Computed values

Ge1 Si3 Ti2(001) (Amm2) by r2SCAN (remark: on the Si side of (001), nearest to Si) → activation barrier Ea for H2O(ads) dissociation calculated with the r2SCAN functional 0.82 eV, r2SCAN activation energy for H2O dissociation from the gas phase 0.45 eV, transition-state energy ETS for dissociative adsorption of H2O (r²SCAN) 0.45 eV
In12 Mg2 P1 Sn10 Te23(010) (Imm2) by r2SCAN (remark: on the In6Sn6PTe11 side of (010), O next to Sn, H to P) → activation barrier Ea for H2O(ads) dissociation calculated with the r2SCAN functional 0.77 eV, r2SCAN activation energy for H2O dissociation from the gas phase 0.41 eV, r2SCAN dissociative adsorption energy of H2O (adjacent fragments) 0.08 eV, transition-state energy ETS for dissociative adsorption of H2O (r²SCAN) 0.41 eV
L12 Pt3Al(111) by r2SCAN (remark: on (111), O next to Al, H to Pt) → activation barrier Ea for H2O(ads) dissociation calculated with the r2SCAN functional 0.45 eV, transition-state energy ETS for dissociative adsorption of H2O (r²SCAN) -0.12 eV
Ga1 Hf3 N2(10-10) (P6_3/mmc) by r2SCAN (remark: on (10−10), next to Hf) → activation barrier Ea for H2O(ads) dissociation calculated with the r2SCAN functional 0.26 eV, r2SCAN dissociative adsorption energy of H2O (adjacent fragments) -2.93 eV, transition-state energy ETS for dissociative adsorption of H2O (r²SCAN) -0.63 eV
Ir5 Mn3(221) (Cmmm) by r2SCAN (remark: on (221), O next to Mn, H to Ir) → activation barrier Ea for H2O(ads) dissociation calculated with the r2SCAN functional 0.58 eV, r2SCAN activation energy for H2O dissociation from the gas phase 0.09 eV, transition-state energy ETS for dissociative adsorption of H2O (r²SCAN) 0.09 eV
Nb3C2As (P63/mmc), (0001) surface by r2SCAN (remark: on (0001), O next to Nb, H to As) → activation barrier Ea for H2O(ads) dissociation calculated with the r2SCAN functional 0.91 eV, transition-state energy ETS for dissociative adsorption of H2O (r²SCAN) -0.53 eV
Pb2MgZn7Sn2O8 (P1), (001) surface by r2SCAN (remark: on the MgO side of (001), O next to Mg, H to Mg and O) → activation barrier Ea for H2O(ads) dissociation calculated with the r2SCAN functional 0.24 eV, transition-state energy ETS for dissociative adsorption of H2O (r²SCAN) -0.79 eV
Cu2 Ni3(100) (C2/m) by r2SCAN (remark: on the NiCu side of (100), next to Ni) → activation barrier Ea for H2O(ads) dissociation calculated with the r2SCAN functional 0.55 eV, transition-state energy ETS for dissociative adsorption of H2O (r²SCAN) -0.03 eV, r2SCAN dissociative adsorption energy of H2O (adjacent fragments) -1.05 eV
Fe9 Nb2 Ni3 P7(12-31) (P-6) by r2SCAN (remark: on the FeP2 side of (12−31), next to Fe and Nb) → activation barrier Ea for H2O(ads) dissociation calculated with the r2SCAN functional 0.47 eV, transition-state energy ETS for dissociative adsorption of H2O (r²SCAN) -0.38 eV, r2SCAN dissociative adsorption energy of H2O (adjacent fragments) -2.05 eV
Bi24 Pb3 S4 Te24 Th1(0001) (R3m) by r2SCAN (remark: on the S side of (0001), O next to Th, H to S) → activation barrier Ea for H2O(ads) dissociation calculated with the r2SCAN functional 0.66 eV, transition-state energy ETS for dissociative adsorption of H2O (r²SCAN) -0.15 eV, r2SCAN dissociative adsorption energy of H2O (adjacent fragments) -0.54 eV
A-lanthana(01-11) by r2SCAN (remark: on (01−11), O next to La, H to La and O) → activation barrier Ea for H2O(ads) dissociation calculated with the r2SCAN functional 0.04 eV
Ca3 H1 Si8(0001) (R-3m) by r2SCAN (remark: on (0001), O next to Ca, H to Ca and Si) → activation barrier Ea for H2O(ads) dissociation calculated with the r2SCAN functional 0.53 eV, transition-state energy ETS for dissociative adsorption of H2O (r²SCAN) -0.02 eV
C2 Ga1 Ta3(10-10) (P6_3/mmc) by r2SCAN (remark: on (10−10), O next to Ta, H to Ga and Ta) → activation barrier Ea for H2O(ads) dissociation calculated with the r2SCAN functional 0.53 eV, r2SCAN dissociative adsorption energy of H2O (adjacent fragments) -1.62 eV, transition-state energy ETS for dissociative adsorption of H2O (r²SCAN) -0.27 eV
Ca1 Ni7 Pt56(111) (Fm-3m) by r2SCAN (remark: on the CaNi3Pt12 side of (111), O next to Ca, H to Pt) → activation barrier Ea for H2O(ads) dissociation calculated with the r2SCAN functional 0.72 eV, transition-state energy ETS for dissociative adsorption of H2O (r²SCAN) -0.17 eV
Cu5 Li1 O12 Pt6(013) (P2/m) by r2SCAN (remark: on (013), O next to Pt, H to O and Pt) → activation barrier Ea for H2O(ads) dissociation calculated with the r2SCAN functional 0.23 eV, transition-state energy ETS for dissociative adsorption of H2O (r²SCAN) -1.15 eV
Nb6AgBi (Pm-3), (100) surface by r2SCAN (remark: on the Nb side of (100), nearest to Nb) → activation barrier Ea for H2O(ads) dissociation calculated with the r2SCAN functional 0.21 eV, transition-state energy ETS for dissociative adsorption of H2O (r²SCAN) -0.63 eV
As5 Bi1 Ga9 Ge2 Si1(100) (Cm) by r2SCAN (remark: on the GaAs side of (100), O next to Ga, H to As) → activation barrier Ea for H2O(ads) dissociation calculated with the r2SCAN functional 1.07 eV, r2SCAN activation energy for H2O dissociation from the gas phase 0.40 eV, r2SCAN dissociative adsorption energy of H2O (adjacent fragments) -0.25 eV, transition-state energy ETS for dissociative adsorption of H2O (r²SCAN) 0.4 eV
Ir2 O7 Sr3(100) (C2/c) by r2SCAN (remark: on (100), O next to Sr, H to O and Sr) → activation barrier Ea for H2O(ads) dissociation calculated with the r2SCAN functional 0.04 eV
C2 Hf1 Nb1(110) (P4/nmm) by r2SCAN (remark: on (110), O next to Hf, H to C and Hf) → activation barrier Ea for H2O(ads) dissociation calculated with the r2SCAN functional 0.34 eV, transition-state energy ETS for dissociative adsorption of H2O (r²SCAN) -0.39 eV
Nb4Rh17Te4 (Cm), (100) surface by r2SCAN (remark: on the Rh side of (100), next to Rh) → activation barrier Ea for H2O(ads) dissociation calculated with the r2SCAN functional 1.04 eV, r2SCAN activation energy for H2O dissociation from the gas phase 0.75 eV, r2SCAN dissociative adsorption energy of H2O (adjacent fragments) 0.43 eV, transition-state energy ETS for dissociative adsorption of H2O (r²SCAN) 0.75 eV